DFT results

- orthorhombic NbGd3O4S3 (space group Pna21): DFT (r2SCAN) maximum sphere-projected spin moment 6.88 μ_B, mean spin splitting ⟨ΔEs⟩ of the filled bands (topmost 1 eV) 0.007 eV, avg. spin splitting (CBM to CBM + 1 eV) 0.002 eV, relative energy of the lowest-lying non-altermagnetic spin structure (lowest altermagnet taken as zero) 0.1 meV per magnetic atom